According to r2SCAN, an O atom (bonded to 3 In and 1 Zn; 3.24 Å from the defect) at interstitial H (charge -1; as a hydroxyl; nearest metals Zn at 2.4 Å, Zn at 2.5 Å, Zn at 2.7 Å, In at 3.2 Å and Ga at 3.3 Å) in amorphous InGaZnO4 of low density (5.53 g/cm³) (remark: not checked against measurements; a learned potential made the glass; it may ionize in a larger cell; metals trap two of the electrons, and in HSE06 such forms are almost never as stable as charge +1; includes a lasting rearrangement of the glass; without the cell's charged background, about 0.2 eV higher per unit of positive charge; with the core hole its sign may differ) has an initial-state oxygen 1s core-electron binding energy minus its mean value in the film without defects of 0.36 eV and an initial-state O 1s core-level shift (CLS) from the same atom's binding energy in the pristine structure of 0.09 eV.